Simulation summary

Compound & Symmetry & Method & Remark & Result & lab value \\
\hline
hexagonal Cd(0001)/antifluorite Be2C(111) interface, coincidence cell 2 & - & r2SCAN+rVV10 & this method failed a lab check: work of separation & work per unit area to separate the interface into two free surfaces 0.733 J m⁻² & - \\
D8m W5Si3(110)/cubic CuI(110) interface & - & r2SCAN+rVV10 & this method failed a lab check: work of separation & work per unit area to separate the interface into two free surfaces 1.45 J m⁻² & - \\
Fm-3m KBr(100) on I4/mmm Li2CN2(213), fit 2 & - & r2SCAN+rVV10 & - & work per unit area to separate the interface into two free surfaces 0.290 J m⁻²; shortest interatomic distance across the interface 2.61 angstrom; interface dipole -0.582 eV & - \\
Fm-3m NaF(100) on P63/mmc MoS2(0001) & - & r2SCAN+rVV10 & - & work per unit area to separate the interface into two free surfaces 0.254 J m⁻²; shortest interatomic distance across the interface 3.12 angstrom; interface dipole -0.121 eV & - \\
cubic CdTe(111)A/SnSe(100) [Pnma] heterojunction, coincidence cell 2 & - & r2SCAN+rVV10 with HSE06 band edges & - & VBO (CdTe relative to SnSe) -0.0932 eV; CBO (CdTe relative to SnSe) 0.215 eV & - \\
Ba2BeSi2O7 & P-421m, #113 & r²SCAN & - & volumetric mass density 4.50 g/cm^3; cohesion energy 6.24 eV per atom & - \\
tetragonal MgF2(110)/cubic Si(110) interface & - & r2SCAN+rVV10 & - & work per unit area to separate the interface into two free surfaces 0.832 J m⁻²; shortest interatomic distance across the interface 1.79 angstrom; interface dipole -0.433 eV & - \\
orthorhombic CuSe2(010)/B3 AlSb(110) interface, coincidence cell 2 & - & r2SCAN+rVV10 & this method failed a lab check: work of separation & work per unit area to separate the interface into two free surfaces 0.651 J m⁻² & - \\
rhombohedral Y2C(0001)/hexagonal Nb3Te4(11-20) interface & - & r2SCAN+rVV10 & - & work per unit area to separate the interface into two free surfaces 1.77 J m⁻²; shortest interatomic distance across the interface 2.96 angstrom; contact potential difference -0.510 eV & - \\
(111)-oriented MnFeCoPt surface & F-43m, #216 & r²SCAN & - & surface energy 2.07 J m⁻² & - \\
TiO2(110) [P42/mnm]/cubic ZnTe(110) heterojunction & - & r2SCAN+rVV10 with HSE06 band edges & - & VBO (TiO2 relative to ZnTe) -2.96 eV; CBO (TiO2 relative to ZnTe) -1.62 eV & - \\
B1 NaH(100)/cubic Ca3BiN(110) interface, coincidence cell 2 & - & r2SCAN+rVV10 & - & work per unit area to separate the interface into two free surfaces 0.399 J m⁻²; shortest interatomic distance across the interface 2.33 angstrom; interface dipole -0.319 eV & - \\
Fm-3m NdTe(100) on Fm-3m SrSe(100) & - & r2SCAN+rVV10 & this method failed a lab check: work of separation & work per unit area to separate the interface into two free surfaces 0.919 J m⁻² & - \\
tetragonal zirconia-type HfO2(101) covered by V(110) & - & r2SCAN+rVV10 & this method failed a lab check: a work of adhesion's change between two substrates & reversible work per unit area to separate the interface into two free surfaces 2.55 J m⁻²; work of adhesion (capped at twice the metal surface energy) 2.55 J m⁻²; contact angle θ 97.3 ° & - \\
Ta2Ni3Be & P63/mmc, #194 & r²SCAN & - & volumetric mass density 12.36 g/cm^3; energy above the convex hull of competing phases 61 meV/atom; cohesion energy 5.90 eV per atom; DOS at the Fermi level 0.70 per eV per atom & - \\
cementite-type Cr3C(011)/hexagonal AlN(11-20) interface, coincidence cell 2 & - & r2SCAN+rVV10 & this method failed a lab check: work of separation & work per unit area to separate the interface into two free surfaces 3.18 J m⁻² & - \\
Laves phase Ti2Ni3Si & - & r²SCAN & the crystal is unstable & energy liberated by reaction with solid Al 1.33 eV per Al atom & - \\
WC-type tantalum(IV) carbide & P-6m2, #187 & r²SCAN & - & volumetric mass density 13.86 g/cm^3; cohesion energy 8.05 eV per atom; DOS at the Fermi level 0.379 per eV per atom & TaC (NaCl type, Fm-3m): density = 14.5 g/cm³ (X-ray density), cohesive energy = 8.46 eV per atom \\
trigonal MgBr2(0001)/orthorhombic YCuS2(001) heterojunction & - & r2SCAN+rVV10 with HSE06 band edges & - & VBO (MgBr2 relative to YCuS2) -2.28 eV; CBO (MgBr2 relative to YCuS2) 0.533 eV & - \\
orthorhombic SnS(100)/rhombohedral BaTiO3(11-20) interface & - & r2SCAN+rVV10 & - & work per unit area to separate the interface into two free surfaces 0.506 J m⁻²; shortest interatomic distance across the interface 2.32 angstrom; interface dipole 0.623 eV & - \\
Im-3m W(110) on F-43m BN(110) & - & r2SCAN+rVV10 & this method failed a lab check: work of separation & work per unit area to separate the interface into two free surfaces 3.36 J m⁻² & - \\
MgWO4(010) covered by Fe(110) & - & r2SCAN+rVV10 & - & separation between the metal and substrate slabs 2.05 angstrom & - \\
B1 LiF(100)/palmierite-type Ba3V2O8(01-15) heterojunction & - & r2SCAN+rVV10 with HSE06 band edges & - & VBO (LiF relative to Ba3V2O8) -2.35 eV; CBO (LiF relative to Ba3V2O8) 4.16 eV & - \\
hexagonal NbSe2(0001)/tetragonal CuMnAs(110) interface & - & r2SCAN+rVV10 & - & shortest interatomic distance across the interface 2.44 angstrom; contact potential difference 1.73 eV & - \\